compound, symmetry, method, net magnetization [μB/atom]
MgFeP, P-62m, r²SCAN, 0.00